## MgO, Au incorporated on the Mg sublattice (AuMg), ground-state structure at each charge state q
DD-r2SCAN results
remark: the spin is unsure; the supercell may bias an open shell's anisotropy; not checked against measurements
triply degenerate eigenvalue of the elastic dipole tensor (q = +1, EF = Ev, > 0 for dilatation of the crystal): 8.1 eV

## the gas-phase dissociative ionization e⁻ + AlMe(nPr) → Al(nPr)⁺ + CH3 + 2 e⁻
CCSD(T)//ωB97X-D3(BJ) results
remark: not checked against measurements
thermodynamic threshold (T = 0 K): 9.31 eV

## Si–Ba pair (neutral atoms, isolated), lowest-energy state found, ratio of the interatomic potential to the unscreened nuclear repulsion
scalar-relativistic r2SCAN results
remark: not checked against measurements
screening function φ(0.25 Å): 0.181
screening function φ(0.3 Å): 0.145
screening function φ(0.35 Å): 0.115
screening function φ(0.4 Å): 0.0921
screening function φ(0.45 Å): 0.0750
screening function φ(0.5 Å): 0.0623

## gas-phase reaction SeMe(NH2) → SeMe + NH2
PBE0-D3(BJ) results
remark: not checked against measurements
reaction enthalpy for bond cleavage at 298 K: 236.6 kJ mol⁻¹
molar reaction entropy Δ_rS_m at 298 K and 1 bar: 148 J/(mol K)

## Al₂Ti (space group Cmmm, No. 65), interstitial Al (Alᵢ), Al–Al dumbbell at Al site, axis close to ⟨100⟩, lattice setting a < b
PBEsol + dilute-defect thermodynamics with r2SCAN vibrations results
remark: not checked against measurements
log10 of the equilibrium defect concentration per lattice site at 400 °C in the stoichiometric crystal: -27.6
log10 of the equilibrium defect site fraction (per lattice site) at 400 °C, 0.2 at.% Al excess: -25.8
log10 of the equilibrium defect site fraction (per lattice site) at 400 °C, 0.2 at.% Ti excess: -29.5

## hydroxylated monoclinic HfO2(-111), with 2.3 terminal OH and 2.3 bridging OH per nm², surface Hf atom (bonded to 6 O, and to O of the adsorbate; 1.9 Å below the adsorbate-free surface's top heavy atom) beside the adsorbed product of the step O-Hf(C5H5)(NMe2)2* + O3 → O-Hf(C5H5)(NMe2)(NMeCH2-OOOH)* (earlier: HfCp(NMe2)3 binds at O-H and loses NMe2 as HNMe2), coverage 0.76 per nm²
r2SCAN+rVV10 results
remark: the product may have lower forms
d_min(Hf–O): 2.02 angstrom
longest Hf–O bond length: 2.28 angstrom
Hf–O(ads) bond length: 2.44 angstrom

## OZn, Mn incorporated on the Zn sublattice (MnZn), charge +1, spin 2, about Cs symmetry, nucleus: O with 1 Mn at 1.89 Å and 3 Zn at 2.00 to 2.06 Å, 1.89 Å from the atom with the most spin, mean of 2 alike
r2SCAN on HSE06 geometries results
remark: in a test radical the isotropic part was over 25% off the all-electron value
¹⁷O Fermi contact term: -8.72 MHz
¹⁷O axial hyperfine parameter b with A∥ = a + 2b: 3.22 MHz

## Ti(N(CH3)2)4 adsorbed on Si/Ti-terminated C54-TiSi2(131) (axes a < b < c)
optB88-vdW//rev-vdW-DF2 results
remark: the same calculation in rev-vdW-DF2 missed its lab check on binding energies; some starts fell apart, so it may be short-lived
Gibbs adsorption energy within the harmonic approximation at 200 °C and 10 Pa: -0.85 eV
Gibbs adsorption energy within the harmonic approximation at 300 °C and 10 Pa: -0.44 eV
Gibbs adsorption energy within the harmonic approximation at 400 °C and 10 Pa: -0.04 eV

## gaseous benzaldehyde, C atom (bonded to H and 2 C; C-C 1.38 to 1.40 Å; one of 2 alike), gas phase, single molecule
RPBE ΔSCF on r2SCAN+rVV10 geometries results
binding energy Eb of the carbon 1s level with respect to the vacuum level on a scale anchored to one measured peak: 290.52 eV
ΔBE(C 1s) vs. gas-phase CH₄ (reference C bonded to 4 H): -0.32 eV

## reaction (Cp)* → cyclo[CCHCHCHCH]* + H* on Al-terminated γ-TiAl(110)
r2SCAN+rVV10//rev-vdW-DF2 results
remark: not checked against measurements; the slab's lower magnetic state isn't used
energy of reaction with all species adsorbed separately: -0.07 eV

## zincblende SZn (space group F-43m, No. 216), Sn incorporated on the Zn sublattice (SnZn), M_tot = 0 μ_B at q = +2, M_tot = 1 μ_B at q = +1
HSE06 results
remark: such values missed their lab check
E_rel (q = +2, from the q = +1 geometry): 0.71 eV
Huang–Rhys factor in charge state +2, starting from the geometry of charge state +1: 20
effective harmonic phonon energy of the q = +2 potential energy curve in the +2/+1 configuration coordinate diagram: 35 meV
E_rel (q = +1, from the q = +2 geometry): 0.74 eV
Huang–Rhys factor in charge state +1, starting from the geometry of charge state +2: 22
effective harmonic phonon energy of the q = +1 potential energy curve in the +2/+1 configuration coordinate diagram: 32 meV

## hydroxylated α-Al₂O₃(0001) (15.3 bridging OH/nm²), B atom (in B2H5; bonded to 3 H and B, and to O of the surface) of the adsorbed product of the step O-H* + B2H6 → O-B2H5* + H2, surface concentration Γ = 0.73 nm⁻²
r2SCAN on r2SCAN+rVV10 geometries results
remark: the product may have lower forms
atoms-in-molecules (AIM) charge on B in the ground state: 2.05 e
QTAIM charge of B in the presence of the core hole, including the hole's charge: 0.79 e
number of electrons gained by the adsorbate on core-hole formation from Bader analysis, which overestimates the charge transfer: 0.51

## diamond (C), substitutional Rh (RhC), each chemical potential set to the energy per atom of the pure element
rev-vdW-DF2 with HSE06 band edges results
remark: not converged with the cell's size; not checked against measurements
formation energy (EF = Eg/2): 9.90 eV
favored charge state for the Fermi level at the gap center: 1 e

## reaction Mo(N(CH3)2)2* + H* → Mo(N(CH3)2)* + HN(CH3)2* on Si-terminated hexagonal MoSi2(10-11)
RPBE//rev-vdW-DF2 results
remark: this method puts whole depositions too far uphill
energy of reaction with all species adsorbed separately: -0.42 eV

## gas-phase dissociative ionization e⁻ + AlMe(SiH3) → Al(SiH3) + CH3⁺ + 2 e⁻
CCSD(T)//ωB97X-D3(BJ) results
remark: not checked against measurements
thermodynamic threshold (T = 0 K): 11.82 eV

## W (space group Im-3m, No. 229), substitutional Pd (PdW)
r²SCAN results
ΔV_rel, 216-site supercell: -0.6 Å3
d_min(defect–W): 2.78 angstrom
net atomic charge of the Pd defect atom from Bader analysis: -0.77 e